amorphous Si₃N₄ with surface densities of 4.3 NH₂ and 4.3 NH per nm², TiCl4 adsorbed on a full inhibitor layer of acetic acid (bound by AcOH + NH2* → C2H3O2* + NH3; 4.3 per nm²), 10 Pa gas pressure, 1.16 nm² cell by transition-state theory on HSE06-D3(BJ)//r²SCAN+rVV10 (remark: not checked against measurements; one patch of a glass that a learned potential made; the slab has a lower form; with estimated vibrations) → log10(equilibrium coverage) of the molecularly adsorbed species at 250 °C, as a fraction of sites and with reactions neglected -2.1
clean (100) surface of TiN, bis(ethylcyclopentadienyl)ruthenium adsorbed on a full inhibitor layer of benzotriazole (bound by benzotriazole → C6H4N3* + ½ H2; 5.0 per nm²), 10 Pa gas pressure, 1.78 nm² cell by transition-state theory on rev-vdW-DF2//r²SCAN+rVV10 (remark: not checked against measurements; with estimated vibrations) → log10(equilibrium coverage) of the molecularly adsorbed species at 250 °C, as a fraction of sites and with reactions neglected -9.2
amorphous SiO₂ with 4.1 OH/nm², C6H6 adsorbed, 10 Pa gas pressure, 1.45 nm² cell by transition-state theory on optB88-vdW//r²SCAN+rVV10 (remark: not checked against measurements; one patch of a glass that a learned potential made; the slab has a lower form) → log10(equilibrium coverage) of the molecularly adsorbed species at 250 °C, as a fraction of sites and with reactions neglected -3.6
amorphous Al₂O₃ with 7.2 OH/nm², ethanethiol adsorbed, 10 Pa gas pressure, 1.11 nm² cell by transition-state theory on rev-vdW-DF2//r²SCAN+rVV10 (remark: not checked against measurements; one patch of a glass that a learned potential made; the slab has a lower form) → log10(equilibrium coverage) of the molecularly adsorbed species at 250 °C, as a fraction of sites and with reactions neglected -6.4